Crystal & Symmetry & Method & Average volume per atom [Å^3/atom] \\
\hline
TaSnSe$_{4}$ & C2/m, no. 12 & HSE06+D3(BJ) & 23.2 \\
V$_{2}$Al$_{3}$ & P4/m, no. 83 & r2SCAN+rVV10 & 14.2 \\
Cu$_{2}$SiSe$_{3}$ & Cm, no. 8 & PBEsol & 20.5 \\
Ga$_{2}$AlAs$_{3}$ & P31m, no. 157 & r2SCAN & 22.8 \\